Calculated properties

[a collision-limit estimate on r²SCAN-D4//PBE0-D3(BJ)] the gas-phase reaction Be(OMe)2 → Be(OMe) + OMe (remark: not checked against measurements): log10 of the upper limit to the high-pressure-limit rate constant (s⁻¹) at 200 °C = -35.3, log10 of the upper limit to the high-pressure-limit rate constant (s⁻¹) at 300 °C = -26.1, log10 of the upper limit to the high-pressure-limit rate constant (s⁻¹) at 400 °C = -19.7
[ωB97M-V//ωB97X-D3(BJ)] gas-phase dissociation Ir(OAc)⁻ (rearranged) → Ir + OAc⁻ (remark: not checked against measurements; a ground state's spin is unsure): 0 K dissociation energy = 1.79 eV
[RPBE//rev-vdW-DF2] elementary step AlH3* → AlH2* + H* at the Al/Ir-terminated (110) surface of IrAl: transition-state energy relative to the gas-phase reactant = -3.14 eV
[transition-state theory on r²SCAN+rVV10] amorphous Al2O3 film surface with an areal OH density of 7.2/nm², reaction AcOH → OAc* + H* (by O-H scission; AcOH = acetic acid), A = 1.11 nm², P = 10 Pa (remark: this method missed its lab check on sticking probabilities; includes a surface proton's move; one patch of a glass that a learned potential made; the slab has a lower form): log10(ν / s⁻¹) of the reaction out of the adsorbed state at 250 °C = 13.6, decadic logarithm of the rate coefficient in s⁻¹ for reaction out of the adsorbed state at 250 °C = 11.0
[rev-vdW-DF2//r²SCAN+rVV10] initially bare GaN(10-10) with 4.1 N per nm² removed and 3 Cl put in place of each, reaction N(surface) + 3 HCl(g) → 3 Cl(surface) + NH3(g), surface area of 0.99 nm² per cell (remark: not checked against measurements; a rebuilt layer, which a real surface needn't reach): mean differential reaction energy over the range from zero to this coverage = -3.35 eV, avg. reaction energy, initial coverage 3.0 nm⁻², final coverage as stated = -2.93 eV
[r²SCAN + Landauer transport] Sn guest atoms at the symmetric (10-12)[1-210] tilt boundary of hcp Ru, occupying Ru lattice sites, 2.92 solutes per nm² (remark: this method missed its lab check on pure metals' clean boundaries; may not be converged): solute contribution to the specific grain boundary resistance = 0.105 fΩ m², ASR (area-specific resistance) = 0.649 fΩ m², R̄ = 53.0 %, areal Landauer conductance = 0.8171 ×10¹⁵ S/m²
[transition-state theory on ωB97M-V//PBE0-D3(BJ)] the gas-phase reaction HfCp2Me2 + H2O → HfCpMe2(OH) + CpH (remark: not checked against measurements; the barrier from the reactants' complex may be much higher): log10 of the rate per molecule in s⁻¹ at a co-reactant partial pressure of 100 Pa and 200 °C = -7.6, log10 of the rate per molecule in s⁻¹ at a co-reactant partial pressure of 100 Pa and 300 °C = -5.7, log10 of the rate per molecule in s⁻¹ at a co-reactant partial pressure of 100 Pa and 400 °C = -4.4
[PBE0-D3(BJ)//ωB97X-D3(BJ)] gaseous AlMe(dmae), name: (2-dimethylaminoethoxo)(methyl)aluminium (remark: not checked against measurements): vertical ionisation energy (VIE) = 6.06 eV, adiabatic ionization energy = 4.95 eV, vertical electron affinity = -0.10 eV, adiabatic electron affinity (EA_a) = 0.26 eV, vertical photodetachment energy of the anion = 0.63 eV